We ran PBEsol on L10 FePt (space group P4/mmm) (+3% uniaxial strain along [100], other dimensions held) (remark: without LO-TO splitting) and found that its highest optical phonon frequency at Γ is 225 cm-1.

When PbBrI (space group R$\bar{3}$m) (P = 2 GPa) is calculated with SevenNet-0+D3(BJ) (machine-learned potential) (remark: without LO-TO splitting), the highest optical phonon frequency at Γ is 131 cm-1.

When Zn2Ga3AlO8 (space group R-3m) is calculated with PBEsol (remark: without LO-TO splitting), the highest optical phonon frequency at Γ is 697 cm-1.

We ran SevenNet-l3i5 (machine-learned potential) on TaWRu$_{4}$Pt$_{2}$ (space group I4/mmm) (remark: without LO-TO splitting) and found that its highest optical phonon frequency at Γ is 210 cm-1.

We ran CHGNet 0.3.0 (machine-learned potential) on MAX-phase Ti$_{2}$AlN (remark: without LO-TO splitting) and found that its highest optical phonon frequency at Γ is 541 cm-1.

We ran r2SCAN on Zr8Co2CuNi (space group P422) (remark: without LO-TO splitting) and found that its highest optical phonon frequency at Γ is 210 cm-1.

We ran SevenNet-l3i5 (machine-learned potential) on ordered CdS$_{0.25}$Se$_{0.5}$Te$_{0.25}$ (space group R3m) (remark: without LO-TO splitting) and found that its highest optical phonon frequency at Γ is 193 cm-1.

When BeZn$_{2}$S$_{3}$ (space group P3m1) is calculated with PBEsol (remark: without LO-TO splitting), the highest optical phonon frequency at Γ is 589 cm-1.